Computed values

Formula & Symmetry & System & Theory & Lowest optical phonon at the zone centre (negative if imaginary) [cm⁻¹] \\
\hline
FeB-type TiSi & Pnma & +1% biaxial strain in the (001) plane & DFT (LDA) & 173.4 \\